Task: estimate the HSE06-D3(BJ)//r2SCAN+rVV10 result for the reaction Ru(tmm)(CO)3 → RuC7H6O3* (in which the surface's O-H bond parts; Ru(tmm)(CO)3 = tricarbonyl(trimethylenemethane)ruthenium) at a full inhibitor layer of (dimethylamino)trimethylsilane (bound by SiMe3(NMe2) + H* → SiC3H9* + C2H7N; 3.1 per nm²) on (-111) facet of monoclinic HfO2 bearing 2.3 terminal and 2.3 bridging hydroxyl (OH) groups per square nanometer (1.31 nm² surface unit cell) (remark: not checked against measurements; other bonds change too).
Answer: reaction energy from the separated reactants to the adsorbed products 2.68 eV